At the r2SCAN molecular dynamics level, one impact of a neutral 25 eV Xe atom on amorphous SiO2 with 1.4 free OH per nm² (incident along the normal, on a line that passes 0.34 Å from O 0.6 Å below the top and 1.46 Å from Si 1.2 Å below the top, slab at 0 K) (remark: one trajectory, not a mean; a learned potential made the glass) shows a max. Xe depth relative to the highest host atom (positive below, negative above) of 3.38 Å, a minimum over time of the distance from the projectile to the nearest H atom of 3.11 Å, a minimum over time of the distance from the projectile to the nearest O atom of 2.11 Å and a minimum over time of the distance from the projectile to the nearest Si atom of 2.15 Å.